Computed values

crystal & space group & system & functional & remark & result \\
\hline
a shorted capacitor of polar (Pca21) ZrO2 (001) between W(110) electrodes & - & 8 cation planes thick, bcc W strained to fit the film, abrupt single-domain model, polarization counted from cubic fluorite, with 1/2 O removed for each outermost cation at its top interface, at the top electrode & r2SCAN+rVV10 & this method missed its lab check; includes any change in the interface's bonding & change in the electron barrier on polarization switching (pointing away from the electrode minus toward it) 0.04 eV; effective screening length 0.003 Å \\
GeS2 with an amorphous structure & - & reaction S-S + H2O → S-OH + H-S of one molecule with one S-S bond, one 2.06 Å site chosen for a low transition-state energy, attacked S having 1 S and 1 Ge nearest neighbours, leaving S having 1 S and 1 Ge, at an angle of 106° to the bond & r2SCAN+rVV10 & not checked against measurements; a learned potential made the glass & energy of the molecule beside the bond before it reacts (relative to the free gas and the empty glass) -0.31 eV \\
AlN(10-10), with one NH2 on each top Al and one H on each top N & - & band of the antisymmetric Al-N stretch of NH bonded to three Al (one mode per cell) at the reacting site after the step N-H* + HfCl4 → N-HfCl3* + HCl, 0.9 nm² cell & HSE06-D3(BJ) & the product may have lower forms; less sure, as it couples to atoms that were held & harmonic wavenumber 706 cm-1 \\
single Mg adatom on TiN(111) with 1 ML of F occupying the sites of the next N layer & - & without surface reaction & RPBE & the same calculation in r2SCAN+rVV10 missed its lab check; an idealized termination & binding energy against the free atom (positive if bound) 0.02 eV \\
wurtzite GaN & P63mc & As on N's site next to Be on Ga's site, charge 0, spin 1/2, about Cs symmetry, nucleus: Ga with 4 N at 1.94 to 1.95 Å, 4.77 Å from the atom with the most spin, mean of 2 alike & HSE06 & the isotropic part lacks core polarization & principal ⁶⁹Ga hyperfine value (smallest in size) 19.7 MHz; principal ⁶⁹Ga hyperfine value (middle in size) 20.5 MHz; principal ⁶⁹Ga hyperfine value (largest in size) 35.2 MHz \\
single tantalum adatom on rhodium (111) subjected to 3% in-plane biaxial compression & - & - & PBEsol & - & distance to the nearest Rh atom (at the easiest hop's saddle) 2.28 Å; height above the clean surface's outermost atom (at the easiest hop's saddle) 1.81 Å; Bader charge (at the easiest hop's saddle) 1.04 e; magnitude of its Hirshfeld spin moment (at the easiest hop's saddle) 0.00 μB \\
a Si vacancy near the interface of SiO2 on 4H-SiC(1-100) & - & 5.5 Å into the 4H-SiC from interface 1, at a site bonded to 4 C & HSE06 & one site in one model & net spin moment (charge state -3) 1 μB; shortest distance across the vacancy, C-C (charge state -3) 3.27 Å; largest Hirshfeld spin of one atom, on C (charge state -3) 0.55 μB \\
O2* → 2 O* on O-precovered Ir(211) (9.1 O/nm²) & - & slab area 1.09 × 10⁻¹⁴ cm² per cell & r2SCAN+rVV10//rev-vdW-DF2 & the same calculation in rev-vdW-DF2 missed its lab check on clean surfaces' barriers; the layer has a lower arrangement that the search missed; the layer rearranges into a higher form than its reference, and a lower one may exist; the search may have missed a lower arrangement of the layer; any barrier to entering the layer is left out & energy of the transition state relative to the gas-phase reactant -0.88 eV \\
aqueous deprotonation reaction [Cr(C2H6O7P2)(H2O)4]⁺ → [Cr(C2H5O7P2)(H2O)4] + H⁺ & - & ligand, in any protonation state: 1-hydroxyethane-1,1-diphosphonate & PBE0-D3(BJ)/SMD//B3LYP-D4 with no outer waters and a literature proton hydration energy & the same calculation in ωB97M-V/SMD missed its lab check; the method's mean absolute error on like measurements is 4.1 log units & pKa at 25 °C 1.9 \\
cassiterite (SnO2) & - & Ca(Sn) center, charge 0, spin 1, about C2v symmetry, nucleus: Sn with 6 O at 2.00 to 2.13 Å, 2.13 Å from the atom with the most spin, mean of 2 alike & HSE06 & the isotropic part lacks core polarization & isotropic ¹¹⁹Sn hyperfine coupling a 74.1 MHz; axial ¹¹⁹Sn hyperfine coupling b (A∥ = a + 2b) 2.60 MHz \\
aqueous oxidation of the Si-Si bond of Si(OH)3-SiH2CH3 (a cluster model of carbon-doped silicon) by peracetic acid & - & microsolvated by 3 additional H2O, c(etchant) = 1 mol/L, oxidation in multiple steps & LC-ωPBE-D3(BJ)/SMD//B3LYP-D4 & this method missed its lab check; in ωB97M-V/SMD it lies below a neighboring minimum, so is no barrier from that side & Gibbs energy of the second transition state relative to the separated reactants (H transfer, 25 °C) 60.0 kJ/mol \\
hexagonal La2O3 & - & (O(i)–Ge(La)) defect complex, charge +2, spin 1/2, about C1 symmetry, nucleus: O with 4 La at 2.35 to 2.41 Å and 1 O at 2.57 Å, 2.57 Å from the atom with the most spin & PBEsol on HSE06 geometries & the sign means little, as η is near 1 & quadrupole coupling eQVzz/h of ¹⁷O -0.86 MHz \\
adsorbed SiH3Cl on the silicon-terminated (111) surface of NiSi2 already bearing 7.8 CO per square nanometer & - & slab area 1.15 × 10⁻¹⁴ cm² per cell & rev-vdW-DF2 & the surface itself rearranges; the layer rearranges into a lower form than its reference; an adsorbed state may be short-lived; the layer has a lower arrangement that the search missed; the layer is metastable & net Bader charge on the adsorbate 0.04 e; work function change on adsorption -0.23 eV; highest harmonic wavenumber of the adsorbate 2205 cm-1 \\
single interstitial K atom in a-Ru50Zr50 & - & relaxed from the largest voids, site-averaged & PBEsol on r2SCAN geometries & the same calculation in r2SCAN missed its lab check; a learned potential made the glass; single hops understate the barrier to diffusion & barrier of the easiest single hop 1.17 eV \\
gas-phase dissociative electron attachment e⁻ + La(OH)(OEt)2 → La(OEt)2 + OH⁻ & - & - & ωB97M-V//ωB97X-D3(BJ) & not checked against measurements & thermochemical threshold energy at 0 K 3.52 eV \\
the reactant complex of the gas-phase protolysis Cu(acac)2 + (CH3)2NNH2 → Cu(CH3N(CH3)NH)(acac) + Hacac & - & doublet; Hacac: acetylacetone (enol), acac: acetylacetonate & PBE0-D3(BJ)//ωB97X-D3(BJ) & not checked against measurements & enthalpy at 298 K relative to the separated reactants -52.3 kJ/mol \\
MgO & - & (v(Mg)–Na(Mg)) defect complex, charge +1, spin 2, about C2v symmetry, nucleus: Mg with 6 O at 2.00 to 2.23 Å, 4.7 Å from the atom with the most spin, mean of 2 alike & HSE06 & the isotropic part lacks core polarization & isotropic ²⁵Mg hyperfine coupling a 1.47 MHz; axial ²⁵Mg hyperfine coupling b (A∥ = a + 2b) -0.21 MHz \\
otherwise H-covered Si(001)-2×1 & - & reaction CH3* + H* → CH4(g) (recombinative desorption) at facing atoms of two dimer rows (Si-CH3 and Si-H), 2.36 nm² cell & rev-vdW-DF2//r2SCAN+rVV10 & not checked against measurements & reaction energy (to the separated products) 2.14 eV; reaction energy (to the adsorbed products, before desorption) 1.99 eV; desorption energy of the gaseous product 0.15 eV \\
o-HfO2 & Pca21 & (F(O)–C(O)) defect complex, charge 0, spin 1/2, on the O site with 3 Hf at a mean 2.10 Å and the O site with 4 Hf at a mean 2.18 Å, about C1 symmetry, nucleus: O with 3 Hf at 2.01 to 2.17 Å, 2.82 Å from the atom with the most spin & HSE06 & this charge is never the stable one; the electron may be partly the host's own & isotropic ¹⁷O hyperfine coupling a -7.86 MHz; axial ¹⁷O hyperfine coupling b (A∥ = a + 2b) -3.03 MHz; quadrupole coupling eQVzz/h of ¹⁷O 1.83 MHz; field-gradient asymmetry η 0.40; net spin on the atom (in its Voronoi cell) 0.018 electrons; net s spin on the atom (in its PAW sphere) 0.001 electrons \\
surface reaction Si3H8* + I* → SiH3SiH2SiH2* + HI* on the Si-terminated Mo5Si3(110) surface & - & - & harmonic transition-state theory on RPBE//rev-vdW-DF2 & a bond is so stretched that an adsorbate may be little more than its pieces; only an estimate, as no saddle converged; a reactant or product has no intact minimum & log10 of the backward rate constant in s⁻¹ (300 °C, per site at unit coverages) 11.8 \\
glassy In2O3 & - & In atom (bonded to 5 O and 1 H; to 6 O without the defect; 2.08 Å from the defect) at interstitial H (charge -1; as H on metal; nearest metals In at 1.9 Å, In at 2.1 Å, In at 2.9 Å, In at 3.3 Å and In at 3.4 Å) & HSE06 on r2SCAN geometries & such values missed their lab check, which had only other elements; a learned potential made the glass; usually not the lowest form at this charge & quadrupole coupling C_Q of ¹¹⁵In -295 MHz \\
Ge(001)-(2×1):Cl surface, apart from the reacting sites & - & reaction F* + H* → HF(g) (recombinative desorption) at the two atoms of one dimer (Ge-F and Ge-H), slab model with a 2.56 nm² lateral cell & transition-state theory on RPBE//r2SCAN+rVV10 & r2SCAN+rVV10 missed its lab check on barriers & log10 of the rate constant of crossing the barrier in s⁻¹ (300 °C) -0.1; log10 of the rate constant of crossing the barrier in s⁻¹ (400 °C) 1.9; log10 of the rate constant of crossing the barrier in s⁻¹ (500 °C) 3.3 \\
LaF3(0001) & - & ligand transfer F* + HCl → Cl* + HF, which hands Cl to a top La atom (originally bonded to 9 F), 1.33 nm² cell & ωB97M-V//r2SCAN+rVV10 & r2SCAN+rVV10 missed its lab check on barriers; a more strongly bound state lies off this path & overall barrier (largest rise from any state to a later one, desorption included) 0.50 eV \\
rutile GeO2 & - & As(Ge) center, charge 0, spin 1/2, about D2h symmetry, nucleus: As with 6 O at 1.93 to 1.96 Å, part of the defect and with the most spin & HSE06 & this charge is never the stable one; the sign means little, as η is near 1 & quadrupole coupling eQVzz/h of ⁷⁵As -27.3 MHz; field-gradient asymmetry η 0.93 \\
boron-doped R3m InGaZnO4 with a dopant concentration of 3.1×10²¹ cm⁻³ (25% of the zinc sites) & - & crystal with separate Ga and Zn layers, neutral dopants in a periodic supercell, undoped r2SCAN lattice parameters, C_s site symmetry, without SOC & HSE06 on r2SCAN geometries & this method missed its lab check; the host is distorted throughout the cell; another form is close in energy, and other methods may prefer it & optical effective mass along c (undoped host with as many electrons in rigid bands) 1.05 m_e; optical effective mass perpendicular to c (undoped host with as many electrons in rigid bands) 0.532 m_e \\
the gas-phase ligand exchange WHCl4 + SiH4 → WH2Cl3 + SiH3Cl & - & - & ωB97M-V//ωB97X-D3(BJ) (ωB97X-V for some structures) & not checked against measurements; strong spin-orbit coupling is left out & activation enthalpy at 298 K (from separated reactants, doublet path) 37.6 kJ/mol \\
amorphous multicomponent oxide with In, Ga and Zn cations in a mole ratio of 2:1:1 & - & Zn atom (bonded to 4 O; to 5 O without the defect; 3.02 Å from the defect) at interstitial H (charge -1; as a hydroxyl; nearest metals Zn at 2.4 Å, Zn at 2.4 Å, Ga at 2.8 Å, In at 2.9 Å and Ga at 3.0 Å) & r2SCAN & not checked against measurements; a learned potential made the glass; it may ionize in a larger cell; metals trap two of the electrons, and in HSE06 such forms are almost never as stable as charge +1; without the cell's charged background, about 0.2 eV higher per unit of positive charge; with the core hole its sign may differ & initial-state Zn 1s binding-energy shift (relative to its element's mean in the defect-free film) -0.20 eV; initial-state Zn 1s binding-energy shift (relative to the same atom without the defect) 0.08 eV \\
the gas-phase oxidative addition CuI + N2H4 → Cu(NH2)2I & - & - & ωB97X-D3(BJ) & - & Hirshfeld charge on the Cu in the first reactant 0.36 e; N-N distance (reacting bond in the second reactant) 1.42 Å; N-N Mayer bond order (reacting bond in the second reactant) 1.08; Hirshfeld charge on the N at the reaction site in the second reactant -0.23 e \\
surface reaction AlCl3(ads) → AlCl2(ads) + Cl(ads) on Al/Ni-terminated NiAl(110) with 22.4 Ni adatoms per nm² & - & slab area 0.94 × 10⁻¹⁴ cm² per cell & optB88-vdW//rev-vdW-DF2 & the same calculation in rev-vdW-DF2 missed its lab check on clean surfaces' barriers; the surface itself rearranges; the program warned about an electronic state; the layer rearranges into a higher form than its reference, and a lower one may exist & activation barrier from the adsorbed reactant 0.33 eV \\
Cu at the coincidence interface between Ir(111) and bilayer graphene & - & one solute in every 0.83 nm², 13:16 surface cells coincident, 13.9° twist, graphene lattice strained by -0.5% and -0.5% & rev-vdW-DF2 & not checked against measurements; an idealized interface, with no sites tried inside the graphene & segregation energy from a substitutional site in bulk Ir (negative if bound) (most stable site) -0.39 eV \\
the reaction Ru(PhEt)(chd)* → Ru(PhEt)* + chd* on Ru(0001) precovered with 0.6 PhEt per nm² & - & 1.59 nm² cell, PhEt: ethylbenzene, chd: 1,3-cyclohexadiene & RPBE//rev-vdW-DF2 & the barrier may be too high, as the path starts above the reactants' lowest state; further bonds break past the saddle; the reactant is unbound in this method, so this means little & activation barrier from the adsorbed reactant 4.13 eV \\
NiGe & Pnma & MnP-type structure, axes b < a < c, in shear on (010) along [001], other stresses relaxed & PBEsol & - & true shear stress (at 14% shear strain) 4.10 GPa \\